Simulation summary

Q: What does optB88-vdW//rev-vdW-DF2 give for the reaction Mo(CH2CHCH2)* + H* → Mo* + CH3CHCH2* on Mo(111) (remark: this method puts whole depositions too far uphill)?
A: The energy of reaction with all species adsorbed separately is 0.54 eV.

Task: estimate the optB88-vdW//rev-vdW-DF2 result for the reaction CH2CCHCH* → CHCHCCH* + H* on Ru(10-15) (remark: not checked against measurements).
Answer: energy of reaction with all species adsorbed separately -0.19 eV

Task: estimate the rev-vdW-DF2 result for the elementary step CHCCHCHCCH* + * → CHCCHCHC* + CH* on W(110) (remark: not checked against measurements).
Answer: energy of reaction with all species adsorbed separately -0.09 eV

Task: estimate the r²SCAN+rVV10 result for the reaction La-O + H2O → La-OH + H-O of one molecule with one La-O bond in amorphous LaAlO3 (at one 2.5 Å bond picked for a low transition state, with the attacked La bonded to 6 O, and the leaving O to 1 Al and 3 La at angles of 91°, 111° and 141° to the bond) (remark: this method missed its lab check on reaction energies; a learned potential made the glass; other bonds change too; the search is unsure in glasses with a metal; the attacked bond doesn't fully break).
Answer: ΔE_rxn (vs. free molecule + empty glass, negative = favourable) -1.39 eV

Task: estimate the RPBE//rev-vdW-DF2 result for CHC(CF3)O* → CC(CF3)O* + H* on Rh(111) (remark: not checked against measurements).
Answer: energy of reaction with all species adsorbed separately -0.01 eV

Task: estimate the rev-vdW-DF2 result for Co–I bond scission of CoI* to Co* + I* over the Si termination of CoSi2(111) (remark: this method puts whole depositions too far uphill).
Answer: energy of reaction with all species adsorbed separately -0.05 eV

Task: estimate the rev-vdW-DF2 result for the dissociation of adsorbed MoO2N into adsorbed MoO2 and N on Mo/N-terminated β-Mo2N(001) (remark: this method puts whole depositions too far uphill).
Answer: energy of reaction with all species adsorbed separately -0.50 eV

Task: estimate the RPBE//rev-vdW-DF2 result for the reaction CuCl* + SiH3* → Cu* + SiH3Cl* on Cu(111) (remark: this method puts whole depositions too far uphill).
Answer: energy of reaction with all species adsorbed separately 0.53 eV

Q: What does ωB97M-V//r²SCAN+rVV10 give for the reaction SbH3(g) → SbH2* + H* (dissociative adsorption) at two top atoms that surface each other across a trough (bare Si and bare Si) on H-terminated Si(110) except at the reaction site (surface cell area 1.25 nm²) (remark: not checked against measurements)?
A: The E_rxn (product vs. separated reactants) is -3.09 eV.

Q: What does rev-vdW-DF2//r²SCAN+rVV10 give for the reaction Cl* + H* → HCl(g) (recombinative desorption) at two bonded surface atoms (Ge-Cl and Sn-H) on H-terminated Ge(110) except at the reaction site (surface cell area 1.36 nm²) (remark: not checked against measurements)?
A: The ΔE_rxn (separated products) is 1.26 eV, the reaction energy, final state = products on the surface before desorption is 1.08 eV and the energy needed to release the adsorbed product into the gas phase is 0.18 eV.

Q: What does rev-vdW-DF2//r²SCAN+rVV10 give for the etch step (*O)SiF3 + CHF3(g) → *OCHF2 + SiF4(g) (CHF3 breaking the last Si-O back bond; once the site has reacted with 1 HF) on α-quartz SiO2(0001) with 9.7 geminal silanols per nm² (1.44 nm² cell) (remark: not checked against measurements)?
A: The reaction energy from separated reactants to separated products is -0.01 eV.

Task: estimate the PBE0-D3(BJ) on r²SCAN+rVV10 geometries result for the reaction B-N + HF → B-F + H-N of one molecule with one B-N bond in amorphous sp²-bonded BN (lowest found in a search over such bonds) (remark: the same calculation in r2SCAN+rVV10 missed its lab check on reaction energies; the glass is a bond-switching model).
Answer: ΔE_rxn (vs. free molecule + empty glass, negative = favourable) -3.72 eV

Q: What does HSE06-D3(BJ)//r²SCAN+rVV10 give for the reaction C2H3O2* + H2 → AcOH + H* at a full inhibitor layer of acetic acid (bound by AcOH + OH* → C2H3O2* + H2O; 4.5 per nm²) on hydroxylated m-ZrO2(-111), bridging OH coverage 4.5 nm⁻² (1.33 nm² surface unit cell) (remark: r2SCAN+rVV10 missed its lab check on layers' densities and losses)?
A: The reaction energy with the products still adsorbed, referenced to the separated reactants is 0.81 eV, the reaction energy from the separated reactants to the separated products is 2.11 eV and the energy cost of desorbing the volatile by-product is 1.29 eV.